According to r²SCAN+rVV10, La5Ag4Cu (space group P4/mmm, No. 123) has a density of states within about 0.2 eV of the Fermi energy of 0.885 states/eV per atom. According to PBEsol, the (1 1 0) facet of Ru2Ir3Zn (space group P4/mmm, No. 123) (3.8-Å-thick slab) has a density of states within about 0.2 eV of the Fermi energy of 1.751 states/eV per atom. At the HSEsol level, the (1 0 0) facet of Zr3NbBi (space group C2/m, No. 12) (10.9-Å-thick slab) shows a density of states within about 0.2 eV of the Fermi energy of 0.689 states/eV per atom. At the HSE06 level, a (110) film of MoRu3Si2 (slab thickness of about 8 Å, indexed in the ordered cell, Ru atoms nearest the surface replaced with Pt) shows a density of states within about 0.2 eV of the Fermi energy of 0.321 states/eV per atom.